{"formula": "BiNd2Te4", "sg": "Imma, No. 74", "xc": "r2SCAN+rVV10", "density ρ [g/cm³]": 6.58, "energy relative to competing phases [meV atom⁻¹]": 135, "total DOS at the Fermi energy [per eV per atom]": 0.40}
{"formula": "Al2ZnMnSb2Te2", "sg": "R3m, No. 160", "xc": "r2SCAN+rVV10", "density ρ [g/cm³]": 4.76, "energy relative to competing phases [meV atom⁻¹]": 25, "atomisation energy per atom [eV atom⁻¹]": 3.27}
{"formula": "TlLi3F6", "sg": "R3, No. 146", "xc": "r2SCAN+rVV10", "density ρ [g/cm³]": 5.30, "energy relative to competing phases [meV atom⁻¹]": 43, "atomisation energy per atom [eV atom⁻¹]": 3.95}
{"formula": "W2SrO7", "sg": "P2_1/c, No. 14", "xc": "r2SCAN meta-GGA", "density ρ [g/cm³]": 7.33, "energy relative to competing phases [meV atom⁻¹]": 57, "atomisation energy per atom [eV atom⁻¹]": 6.36}